Calculated properties

Q: What does r²SCAN+rVV10//rev-vdW-DF2 give for Ru(CO)4 adsorbed on Ru(0001) precovered with 7.9 O per nm² (1.02 nm² cell) (remark: the same calculation in rev-vdW-DF2 missed its lab check on clean surfaces)?
A: The adsorption energy ΔE_ads (exothermic negative) is -3.22 eV.

Q: What does r²SCAN+rVV10 give for the reaction Br* + H* → HBr(g) (recombinative desorption) at two neighbouring rebonded atoms at a step's foot (Si-Br and Ge-H) on stepped silicon (001)-(2×1) surface, rebonded SB edge structure, all other surface sites capped by Cl (surface supercell of 4.73 nm²)?
A: The zero-point energy correction to the reaction energy to the separated products is -0.08 eV.

Q: What does rev-vdW-DF2 give for the conversion of adsorbed WOF₄ and adsorbed aluminum into adsorbed WOF₃ and adsorbed AlF on W(110) (remark: this method puts whole depositions too far uphill)?
A: The reaction energy relative to isolated adsorbed species, without coadsorbate interactions is -1.55 eV.

Q: What does PBE0-D3(BJ)/SMD//B3LYP-D4 give for the aqueous cleavage of the Ge-O bond of Ge(OH)2F-OSiH3 (a cluster model of SiGe's oxide) by HCl (3 further explicit waters, etchant at 1 mol/L, its parts already together, associative path) (remark: this method missed its lab check)?
A: The reactant-complex free energy at 25 °C, referenced to the free reactants is 14.0 kJ mol⁻¹, the Gibbs free energy change at 25 °C from the separated reactants to transition state 1 (Ge-Cl bond-forming step) is 20.7 kJ mol⁻¹, the Gibbs free energy of the first intermediate (adduct) relative to the separated reactants at 25 °C is 4.7 kJ mol⁻¹, the Gibbs free energy of the second intermediate (adduct) relative to the separated reactants at 25 °C is 22.2 kJ mol⁻¹, the ΔG(TS3, Ge–O cleavage) vs. separated reactants at 25 °C is 32.1 kJ mol⁻¹ and the ΔG of the product complex vs. separated reactants (25 °C) is 15.3 kJ mol⁻¹.

Task: estimate the r²SCAN on r²SCAN+rVV10 geometries result for the reaction Si-C + HF → Si-F + H-C of one molecule with one Si-C bond in hydrogenated amorphous silicon carbonitride (SiCN:H) with 21% H (modelled as Si46N32C26H28) (at one 1.91 Å bond picked for a low product, with the attacked Si bonded to 2 N and 2 C, and the leaving C to 1 H and 3 Si at angles of 84°, 114° and 122° to the bond) (remark: the same calculation in r2SCAN+rVV10 missed its lab check on reaction energies; the glass is a bond-switching model; this glass's gap and easiest reactions may be those of defects).
Answer: energy of the product minus that of the free molecule plus the empty glass -2.21 eV

Task: estimate the rev-vdW-DF2//r²SCAN+rVV10 result for the reaction O-SiMe3* + [AlMe2(OiPr)]2 → O-Al2Me3(OiPr)2* + SiMe4 (inhibitor's displacement; following O-H* + SiMe3(NMe2) → O-SiMe3* + HNMe2; the grafted Si is bonded to one O of the surface) on α-cristobalite SiO2(101) with 4.9 single silanols per nm² (1.63 nm² cell) (remark: not checked against measurements).
Answer: reactant adsorption energy (negative if bound) -0.82 eV, E_rxn (separated products vs. separated reactants) -0.89 eV, energy of the separated products relative to the separated reactants, at the best site found -0.99 eV, reaction energy to the adsorbed product state, referenced to the separated reactants, before desorption -1.16 eV and desorption energy of the gas-phase product 0.28 eV

Q: What does r²SCAN+rVV10 give for Si-doped t-Hf₀.₅Zr₀.₅O₂ (P42/nmc, 6.25% Si on cation sites) (Hf₁₅Zr₁₅Si₂O₆₄ SQS supercell, one configuration, matched to the polar phase's (111) plane at +1% biaxial strain, own lowest-energy orientation) (remark: the tetragonal cell is distorted, and is tetragonal only on average)?
A: The effective coordination number of Si is 4.0, the average first-shell bond length of Si is 1.668 Å, the effective coordination number of Hf is 6.2, the average first-shell bond length of Hf is 2.109 Å, the effective coordination number of Zr is 6.6 and the average first-shell bond length of Zr is 2.145 Å.

Task: estimate the CCSD(T)//ωB97X-D3(BJ) result for dissociative electron attachment to gas-phase Mo(CO)(PH₃) producing Mo(PH₃)⁻ and CO (remark: not checked against measurements; some of this molecule's thresholds have a large triples correction; a ground state's spin is unsure; the neutral has a lower form).
Answer: thermochemical threshold at 0 K 0.84 eV